Q: What does PET-OMat-S (machine-learned potential) give for the (110) surface of Ti5In4Ga [P4/mmm] (4.1 Å film)?
A: The surface energy is 1.12 J m-2.

Task: estimate the DFT-PBEsol result for a Ti4MoIr5(110) slab [P4/mmm] (6.1-Å-thick slab).
Answer: surface energy 2.72 J m-2

Q: What does optPBE-vdW give for an Au3AgZn4(11-20) slab [R-3m] (11.0-Å-thick slab) (remark: doubtful: it includes the strain energy of another functional's geometry)?
A: The surface energy is 0.79 J m-2.

Q: What does PBEsol+D3 give for a CsPo(11-20) slab [P6_3/mmc] (12.4-Å-thick slab)?
A: The surface energy is 0.31 J m-2.

Task: estimate the AM05 result for a Ti2CoGa(110) slab [P4/mmm] (9.8-Å-thick slab) (remark: doubtful: it includes the strain energy of another functional's geometry).
Answer: surface energy 1.94 J m-2

Q: What does TM give for the (001) surface of Hf4TiN4 [I4/m] (6.8 Å film) (remark: doubtful: it includes the strain energy of another functional's geometry)?
A: The surface energy is 1.89 J m-2.

Q: What does HSE12s give for the (10-10) surface of NiPo [P63/mmc] (10.8 Å film) (remark: doubtful: it includes the strain energy of another functional's geometry)?
A: The surface energy is 0.40 J m-2.

Q: What does MACE-MPA-0+D3(BJ) (machine-learned potential) give for the (11-20) surface of Al2PSb [R3m] (8.2 Å film)?
A: The surface energy is 0.73 J m-2.

Q: What does MACE-MPA-0 (machine-learned potential) give for a GdVO3(100) slab [Pnma] (8.4-Å-thick slab) (remark: not the ground state)?
A: The surface energy is 1.29 J m-2.

Task: estimate the r2SCAN+rVV10 result for a NiPtO3(11-20) slab [R-3] (7.7-Å-thick slab) (remark: not the ground state; doubtful: it includes the strain energy of another functional's geometry).
Answer: surface energy 2.17 J m-2

Task: estimate the DFT (r2SCAN) result for a Sc2SbTe(11-20) slab [R-3m] (6.2-Å-thick slab).
Answer: surface energy 0.95 J m-2

Q: What does PET-MAD-S 1.6 (machine-learned potential) give for an Ag3GeS4(110) slab [Pmn2_1] (10.2-Å-thick slab)?
A: The surface energy is 0.21 J m-2.

Q: What does r2SCAN+D3(BJ)-ATM give for a Mo6Ag(010) slab [Fmmm] (8.8-Å-thick slab)?
A: The surface energy is 2.85 J m-2.

Q: What does DFT (r2SCAN) give for a V5Mo4(110) slab [I4/mmm] (6.4-Å-thick slab)?
A: The surface energy is 2.96 J m-2.

Q: What does DFT-PBEsol give for a Rh8In(110) slab [I4/mmm] (11.5-Å-thick slab)?
A: The surface energy is 2.74 J m-2.

Task: estimate the MACE-MPA-0 (machine-learned potential) result for an Au8Cu(001) slab [I4/mmm] (7.9-Å-thick slab).
Answer: surface energy 0.91 J m-2